- Li-Mg-Rh compound LiMg3Rh2 (space group P-3m1), (10-14) facet: r2SCAN work function 3.93 eV
- Ca7BeMo8O32 (space group P1): r2SCAN shear modulus 37 GPa, Young's modulus 95 GPa
- rhodium diarsenide (space group P2_1/c): r2SCAN formation energy -0.57 eV/atom
- ScAsS (space group P4/nmm), neutral Sc vacancy: r2SCAN change of the net moment by a vacancy 0.00 μB